Calculated properties

Compound & Symmetry & System & Functional & Remark & Result \\
\hline
H⁺ + Ba + 2e⁻ channel in the electron ionization of gas-phase BaH & - & - & B2GP-PLYP-D3(BJ)//ωB97X-D3(BJ) & not checked against measurements & thermochemical threshold at 0 K 15.48 eV \\
amorphous indium gallium zinc oxide with an atomic ratio of In:Ga:Zn = 5:1:6 & - & O atom (neighbours Zn at 1.97 Å (which has 4 O), Zn at 2.04 Å (4 O), In at 2.13 Å (4 O), In at 2.27 Å (6 O); 2.62 Å from the defect) at an O vacancy holding one H (charge +1; as H on metal; the missing O was bonded to 1 In, 1 Ga and 1 Zn; nearest metals Ga at 1.8 Å, In at 2.0 Å, Zn at 2.8 Å, In at 3.4 Å and Zn at 3.7 Å) & HSE06 ΔSCF on r²SCAN geometries & not checked against measurements; a learned potential made the glass; without the cell's charged background, about 0.2 eV higher per unit of positive charge & ΔE_B(O 1s) with respect to the pristine-film O average 0.21 eV \\
C15 LuRh₂ & Fd3̄m & crystal structure from r2SCAN & r²SCAN + Boltzmann transport with a constant relaxation time & this method missed its lab check on Hall coefficients for a constant mean free path & ordinary low-field Hall coefficient R_H at 295 K (negative for electrons) 0.486 ×10⁻¹⁰ m³/C \\
Nb & Im3̄m & substitutional Ga on the Nb site at the maximum of the generalized stacking fault energy (GSFE) curve for 1/2[11̄1] slip on the (110) plane & RPBE on r²SCAN geometries & not checked against measurements & segregation energy at the site closest to the fault plane (negative = bound) -0.047 eV \\